HfPdSi (P31m), neutral Pd-on-Si antisite (Pd_Si) (next to 3 Hf and 6 Pd), 27-atom cell, from the pure elements
functional: MACE-MPA-0 (machine-learned potential)
E_f: 0.64 eV

Ba5Ca (P4/mmm)
functional: hybrid DFT (HSE06)
calculated VBM–CBM gap: 0.00 eV

Pt2Au2Cu3 (P-1)
functional: DFT-PBEsol
remark: doubtful: it relaxed to a cell whose proportions differ from the given one's by over 8%
wavenumber of the lowest-lying optical phonon at the Brillouin zone centre (negative if imaginary): 68.86 1/cm

Ir2Ni5Ga (Fmmm), (110) facet, 6.3 Å film
functional: DFT (r2SCAN)
electronic DOS in a window of about ±0.2 eV centered on the Fermi energy: 0.827 states/eV per atom
spin polarization near the Fermi level: -34.60 %
max. atomic spin moment ms: 0.811 μ_B

ordered HfNbS3.5Te0.5 (Cm), As at the S position (As_S) (site 2 of 7), 1 in 14
functional: DFT (LDA)
electronic DOS in a window of about ±0.4 eV centered on the Fermi energy: 0.440 states/eV per atom

CuNb2O6 (P-1), Au substituting for Cu, 1 in 4
functional: DFT-PBEsol
remark: not the ground state
calculated largest spacing between adjacent energy levels near the Fermi level: 0.714 eV
calculated HOMO-LUMO gap: 0.000 eV
measured: CuNb2O6 (phase not stated): band gap 1.9 eV (powder, p-type, solution combustion synthesis, calcined at 600 C)

titanium disulphide (TiS2) (P6_3mc), ultrathin sheet, 1 layer
functional: DFT (r2SCAN)
electron affinity: 5.75 eV

La2AgF8 (C2/m)
functional: DFT (r2SCAN)
volume: 16.6 Å^3/atom